Calculated properties

o-hafnium dioxide in No. 29, complex of a substitutional Ti impurity at the Hf site and a substitutional Si impurity at the Hf site (TiHf–SiHf), charge +1, spin 1/2, about C1 symmetry, nucleus: O with 1 Si at 1.83 Å and 2 Hf at 2.47 to 2.58 Å, with the most spin; HSE06 (remark: a lower, rearranged state exists; the electron may be partly the host's own); principal ¹⁷O hyperfine value (smallest in size) 63.6 MHz; principal ¹⁷O hyperfine value (middle in size) 64.1 MHz; principal ¹⁷O hyperfine value (largest in size) -283 MHz; core-polarization part of the isotropic ¹⁷O hyperfine coupling 99.2 MHz
baddeleyite (zirconium oxide), complex of an O-site vacancy and a substitutional Ge impurity at the Zr site (VO–GeZr), charge -1, spin 1/2, on the O site with 3 Zr at a mean 2.09 Å, about C1 symmetry, nucleus: O with 3 Zr at 2.06 to 2.16 Å, 2.76 Å from the atom with the most spin; HSE06; principal ¹⁷O hyperfine value (smallest in size) -10.2 MHz; principal ¹⁷O hyperfine value (middle in size) -10.3 MHz; principal ¹⁷O hyperfine value (largest in size) -14.5 MHz; core-polarization part of the isotropic ¹⁷O hyperfine coupling 0.72 MHz
α-aluminium oxide, complex of a substitutional Zn impurity at the Al site and a substitutional Y impurity at the Al site (ZnAl–YAl), charge +2, spin 3/2, about C1 symmetry, nucleus: O with 3 Al at 1.90 to 1.96 Å, 2.81 Å from the atom with the most spin; HSE06 (remark: the ground state is unsure); principal ¹⁷O hyperfine value (smallest in size) 18.8 MHz; principal ¹⁷O hyperfine value (middle in size) 19.9 MHz; principal ¹⁷O hyperfine value (largest in size) -90.4 MHz; core-polarization part of the isotropic ¹⁷O hyperfine coupling 31.2 MHz